First-principles data

| Compound | Symmetry | Theory | Remark | ΔH_mix relative to Cd3SSe2 (Cc) and Hg3SSe2 (Cc) [meV/atom] |
|---|---|---|---|---|
| Cd3Hg3S2Se4 | P1 | HSE06 | doubtful: it includes the strain energy of another functional's geometry | -1.135 |